formula; system; functional; remark; result
polar orthorhombic (Pca21) ZrO2 with Ni on 6.25% of the cation sites and compensating vacancies on 3.12% of the O sites; stress-free, one quasi-random Zr30Ni2O62 cell, single domain, axis 1 the long one and 3 along the polarization as counted from fluorite; GGA-PBEsol; not checked against measurements; "elastic stiffness constant C11 316 GPa; elastic stiffness constant C22 353 GPa; elastic stiffness constant C33 357 GPa; elastic stiffness constant C23 128 GPa; elastic stiffness constant C13 104 GPa; elastic stiffness constant C12 134 GPa"
polar orthorhombic (Pca21) ZrO2 with Ba on 3.12% of the cation sites and compensating vacancies on 1.56% of the O sites; stress-free, one quasi-random Zr31BaO63 cell, single domain, axis 1 the long one and 3 along the polarization as counted from fluorite; GGA-PBEsol; not checked against measurements; "elastic stiffness constant C11 345 GPa; elastic stiffness constant C22 339 GPa; elastic stiffness constant C33 341 GPa; elastic stiffness constant C23 114 GPa; elastic stiffness constant C13 106 GPa; elastic stiffness constant C12 133 GPa"
wurtzite Al0.75Sc0.25N with 16.7% In on the cation sublattice; stress-free, one quasi-random Al28Sc12In8N48 cell, single domain; r²SCAN; not checked against measurements; "elastic stiffness constant C11 298 GPa; elastic stiffness constant C12 136 GPa; elastic stiffness constant C13 121 GPa; elastic stiffness constant C33 247 GPa; elastic stiffness constant C44 89 GPa"
Hf0.5Zr0.5O2:(Al,F) in the polar Pca2₁ phase, 12.5% cation-site Al and 6.25% anion-site F; stress-free, one quasi-random Hf14Zr14Al4O60F4 cell, single domain, axis 1 the long one and 3 along the polarization as counted from fluorite; GGA-PBEsol; "not checked against measurements; a more distorted form of the stress-free polar phase is lower"; "elastic stiffness constant C11 281 GPa; elastic stiffness constant C22 356 GPa; elastic stiffness constant C33 360 GPa; elastic stiffness constant C23 123 GPa; elastic stiffness constant C13 80 GPa; elastic stiffness constant C12 114 GPa"
wurtzite AlN with Ca on 4.17% of the cation sites and Si on 4.17% of the cation sites; stress-free, one quasi-random Al44Ca2Si2N48 cell, single domain; HSE06; not checked against measurements; "elastic stiffness constant C11 382 GPa; elastic stiffness constant C12 138 GPa; elastic stiffness constant C13 112 GPa; elastic stiffness constant C33 360 GPa; elastic stiffness constant C44 115 GPa"
wurtzite AlN with La on 25% of the cation sites; stress-free, one quasi-random Al36La12N48 cell, single domain; r²SCAN+rVV10; not checked against measurements; "elastic stiffness constant C11 250 GPa; elastic stiffness constant C12 119 GPa; elastic stiffness constant C13 100 GPa; elastic stiffness constant C33 276 GPa; elastic stiffness constant C44 67 GPa"
wurtzite Al0.67Sc0.33N with 16.7% La on the cation sublattice; (0001) film at 0% biaxial strain, one quasi-random Al24Sc16La8N48 cell, single domain; r²SCAN; not checked against measurements; "elastic stiffness constant C11 209 GPa; elastic stiffness constant C12 123 GPa; elastic stiffness constant C13 114 GPa; elastic stiffness constant C33 200 GPa; elastic stiffness constant C44 71 GPa"
polar orthorhombic (Pca21) ZrO2 with Ba on 6.25% of the cation sites and compensating vacancies on 3.12% of the O sites; stress-free, one quasi-random Zr30Ba2O62 cell, single domain, axis 1 the long one and 3 along the polarization as counted from fluorite; HSE06; not checked against measurements; "elastic stiffness constant C11 306 GPa; elastic stiffness constant C22 318 GPa; elastic stiffness constant C33 337 GPa; elastic stiffness constant C23 100 GPa; elastic stiffness constant C13 85 GPa; elastic stiffness constant C12 106 GPa"
polar orthorhombic (Pca21) ZrO2 with Sc on 6.25% of the cation sites and compensating vacancies on 1.56% of the O sites; (111) film at +2% biaxial strain, one quasi-random Zr30Sc2O63 cell, single domain, axis 1 the long one and 3 along the polarization as counted from fluorite; LDA; not checked against measurements; "elastic stiffness constant C11 334 GPa; elastic stiffness constant C22 376 GPa; elastic stiffness constant C33 378 GPa; elastic stiffness constant C23 124 GPa; elastic stiffness constant C13 104 GPa; elastic stiffness constant C12 131 GPa"
polar orthorhombic (Pca21) HfO2 with Al on 6.25% of the cation sites, Sc on 6.25% of the cation sites and compensating vacancies on 3.12% of the O sites; stress-free, one quasi-random Hf28Al2Sc2O62 cell, single domain, axis 1 the long one and 3 along the polarization as counted from fluorite; r²SCAN+rVV10; not checked against measurements; "elastic stiffness constant C11 311 GPa; elastic stiffness constant C22 393 GPa; elastic stiffness constant C33 401 GPa; elastic stiffness constant C23 137 GPa; elastic stiffness constant C13 84 GPa; elastic stiffness constant C12 125 GPa"
wurtzite AlN with Mg on 12.5% of the cation sites and Hf on 12.5% of the cation sites, with the dopants filling whole columns along c; stress-free, Al36Mg6Hf6N48 cell, single domain; LDA; not checked against measurements; "elastic stiffness constant C11 332 GPa; elastic stiffness constant C12 150 GPa; elastic stiffness constant C13 122 GPa; elastic stiffness constant C33 275 GPa; elastic stiffness constant C44 105 GPa"
polar orthorhombic (Pca21) Hf0.5Zr0.5O2 with Ca on 3.12% of the cation sites and compensating vacancies on 1.56% of the O sites; (111) film at -3% biaxial strain, one quasi-random Zr16Hf15CaO63 cell, single domain, axis 1 the long one and 3 along the polarization as counted from fluorite; GGA-PBEsol; not checked against measurements; "elastic stiffness constant C11 414 GPa; elastic stiffness constant C22 392 GPa; elastic stiffness constant C33 373 GPa; elastic stiffness constant C23 135 GPa; elastic stiffness constant C13 148 GPa; elastic stiffness constant C12 181 GPa"
wurtzite Ga0.75Sc0.25N with 16.7% B on the cation sublattice; stress-free, one quasi-random Ga28Sc12B8N48 cell, single domain; r²SCAN; not checked against measurements; "elastic stiffness constant C11 303 GPa; elastic stiffness constant C12 143 GPa; elastic stiffness constant C13 124 GPa; elastic stiffness constant C33 271 GPa; elastic stiffness constant C44 84 GPa"
wurtzite GaN with 8.33% Gd on the cation sublattice; (0001) film at -1% biaxial strain, one quasi-random Ga44Gd4N48 cell, single domain; GGA-PBEsol; not checked against measurements; "elastic stiffness constant C11 314 GPa; elastic stiffness constant C12 139 GPa; elastic stiffness constant C13 109 GPa; elastic stiffness constant C33 332 GPa; elastic stiffness constant C44 77 GPa"
polar orthorhombic (Pca21) Hf0.5Zr0.5O2 with Fe on 6.25% of the cation sites and compensating vacancies on 1.56% of the O sites; stress-free, one quasi-random Hf15Zr15Fe2O63 cell, single domain, axis 1 the long one and 3 along the polarization as counted from fluorite; HSE06; not checked against measurements; "elastic stiffness constant C11 307 GPa; elastic stiffness constant C22 386 GPa; elastic stiffness constant C33 390 GPa; elastic stiffness constant C23 122 GPa; elastic stiffness constant C13 82 GPa; elastic stiffness constant C12 113 GPa"
wurtzite GaN with Mg on 12.5% of the cation sites and Hf on 12.5% of the cation sites; stress-free, one quasi-random Ga36Mg6Hf6N48 cell, single domain; r²SCAN+rVV10; not checked against measurements; "elastic stiffness constant C11 305 GPa; elastic stiffness constant C12 135 GPa; elastic stiffness constant C13 112 GPa; elastic stiffness constant C33 275 GPa; elastic stiffness constant C44 83 GPa"